DFT results

transition-state theory on rev-vdW-DF2//r2SCAN+rVV10 (no better than guessing on published processes) gives the initial uptake of triethylaluminium with no inhibitor on pair of bare Mo(110) and, as its reference, amorphous SiO2 with 4.1 OH/nm² (precursor partial pressure 10 Pa) (remark: this method missed its lab check on sticking probabilities; first steps on ideal surfaces, not a film's selectivity; one patch of a glass that a learned potential made; the slab has a lower form; this approach missed its lab check on selectivity; uptake on Mo(110) may be too high) a log10 of the ratio of the uptake rate on Mo(110) to that on SiO2 at 150 °C of 0.0, a log10 of the ratio of the uptake rate on Mo(110) to that on SiO2 at 250 °C of 0.0 and a log10 of the ratio of the uptake rate on Mo(110) to that on SiO2 at 350 °C of 0.1.